With r²SCAN with spin–orbit coupling, we obtain for Rb$_{2}$KAlF$_{6}$ (Fm$\bar{3}$m, no. 225) a Δ$_{SO}$ of 0.032 eV, a spin-splitting energy ΔE (VB) of 0.00 meV, a VB spin-splitting coefficient α of 0.00 eV Å, a spin-orbit-induced spin splitting in the conduction band of 0.00 meV and a spin-splitting parameter α of the conduction band of 0.00 eV Å.
Calculations on Y3FeZn (C2/m) with r2SCAN yield an average QTAIM atomic volume of Y of 21.8 Å3, an average QTAIM atomic volume of Fe of 27.1 Å3 and an average QTAIM atomic volume of Zn of 32.9 Å3.
Calculations on Zr5Zn3 (P4/mmm) with r2SCAN yield a 4d orbital population per Zr atom (occupied states) of 3.3, a band center ε_4d − E$_{F}$ of occupied Zr states of -1.57 eV, a 3d orbital population per Zn atom (occupied states) of 9.9 and a band center ε_3d − E$_{F}$ of occupied Zn states of -7.32 eV.
With r2SCAN, we obtain for ordered Ba$_{0.5}$Ca$_{0.5}$Pt$_{2}$ (F$\bar{4}$3m, no. 216) a wavelength of the reflectance dip of 440 nm and a minimum reflectance of the dip of 39 %.
Calculations on Pd$_{2}$Pt$_{3}$Ga$_{2}$ (C2/m, no. 12) with r2SCAN yield a bandgap calculated with spin–orbit coupling (SOC) of 0.00 eV.
Calculations on orthorhombic CuTa2O6 (Pmmm) with r²SCAN+U yield an E$_{hull}$ of 0.0 meV per atom, a volumetric mass density of 8.14 g/cm3 and a ΔE$_{f}$ with SOC of -2.670 eV atom⁻¹.
Calculations on stannous hydroxychloride (C2/m, no. 12) with r²SCAN+rVV10 shifted to the HSE06 gap yield a long-wavelength refractive index of 2.13, an ε$_{∞}$ of 4.53, a real part of the complex refractive index at 589 nm of 2.23, a long-wavelength refractive-index anisotropy of 0.252, a Δn at 589 nm of 0.317 and an Abbe number of 15.
Calculations on LiBi$_{2}$Cl$_{7}$ (P$\bar{1}$, no. 2) with r²SCAN+rVV10 yield an effective electron mass at 18° to the [10$\bar{1}$] direction of 0.56 m_e, an electron effective mass at 16° from the b axis of 1.1 m_e and an effective electron mass at 18° to the [101] direction of 2.1 m_e.